Compound  Symmetry  System  Method  Electron affinity (EA) [eV]
monoclinic ordered Rb0.5K0.5SbS2(100) slab  C2  thickness t = 19.0 Å  AM05  2.70